indium gallium zinc oxide [R3m], Au_In center, Δμi = 0 for all elements, relative to the elemental phases by rev-vdW-DF2 with HSE06 band edges (remark: not checked against measurements) => formation energy with Fermi level in mid gap 4.61 eV, most stable charge with Fermi level in mid gap 1 e
α-cristobalite SiO2(101) with 4.9 single silanols per nm², reaction Mg-O-H* + Hf(NMe2)4 → Mg-O-Hf(NMe2)3* + HNMe2 (next cycle's ligand exchange; following O-H* + MgCp2 → O-Mg(C5H5)* + CpH and then O-Mg(C5H5)* + H2O → O-Mg(OH)* + CpH; the grafted Mg is bonded to two O and one OH of the surface), 1.63 nm² cell by rev-vdW-DF2//r²SCAN+rVV10 (remark: not checked against measurements; other bonds change too; the reference surface relaxed to a lower form) => adsorption energy before reaction (negative if bound) -1.54 eV